Calculated properties

compound & space group & case & theory & remark & result \\
\hline
MoNbTi2S8 & Pmm2, #25 & +2% uniaxial strain along [100], other dimensions held & rev-vdW-DF2 & - & density of states N(E) averaged over approximately E_F ± 0.4 eV 0.516 states/eV per atom; strain energy 3.374 meV per atom; tension-positive uniaxial stress 3.253 GPa \\
FeMn5Ni6 & C2/m, #12 & - & DFT (PBEsol) & doubtful & density of states N(E) averaged over approximately E_F ± 0.4 eV 1.387 states/eV per atom; DOS spin polarization near E_F 4.30 %; largest on-site spin moment 2.320 μB \\
ordered Zr0.5Ti0.5Si2 & P-1, #2 & - & vdW-DF3-opt2 & - & density of states N(E) averaged over approximately E_F ± 0.4 eV 0.297 states/eV per atom \\
Ni4PtCoW6 & Amm2, #38 & -3% biaxial strain in the (100) plane & DFT (PBEsol) & - & density of states N(E) averaged over approximately E_F ± 0.4 eV 0.797 states/eV per atom; strain energy 49.19 meV per atom; mean in-plane stress σ_∥ (positive = tensile) -20.35 GPa \\
LiVTe2 & P3m1 & - & MGGAC & - & density of states N(E) averaged over approximately E_F ± 0.4 eV 0.534 states/eV per atom \\
Al5NbTi6 & Cmmm, #65 & - & rVV10 & - & density of states N(E) averaged over approximately E_F ± 0.4 eV 0.898 states/eV per atom \\
Zr2Fe2GeSb & I-42d & spins ferromagnetic & LAK & - & density of states N(E) averaged over approximately E_F ± 0.4 eV 0.325 states/eV per atom; DOS spin polarization near E_F -84.35 %; largest on-site spin moment 2.195 μB \\
Zr2Si & Pnma & +2.4% biaxial strain in the (001) plane & DFT-LDA & - & density of states N(E) averaged over approximately E_F ± 0.4 eV 0.973 states/eV per atom \\
BiNdSbO4Br & I4/mmm, #139 & on the lattice of NdBiSbO4I & DFT (PBEsol) & - & density of states N(E) averaged over approximately E_F ± 0.4 eV 0.607 states/eV per atom; DOS spin polarization near E_F 97.51 %; largest on-site spin moment 2.805 μB \\
Ru4PtPd4Co4 & I4/m, #87 & - & BEEF-vdW & - & density of states N(E) averaged over approximately E_F ± 0.4 eV 1.295 states/eV per atom; DOS spin polarization near E_F -27.99 %; largest on-site spin moment 1.617 μB \\
PdCoIr2Si2 & P3m1, #156 & -2% biaxial strain in the (0001) plane & r2SCAN+rVV10 & - & density of states N(E) averaged over approximately E_F ± 0.4 eV 0.494 states/eV per atom; DOS spin polarization near E_F -27.22 %; largest on-site spin moment 1.656 μB; strain energy 12.77 meV per atom; mean in-plane stress σ_∥ (positive = tensile) -7.528 GPa \\
Al8Ni2PtIrCo4 & Fmm2, #42 & - & DFT (PBEsol) & - & density of states N(E) averaged over approximately E_F ± 0.4 eV 0.529 states/eV per atom; DOS spin polarization near E_F 2.94 %; largest on-site spin moment 0.366 μB \\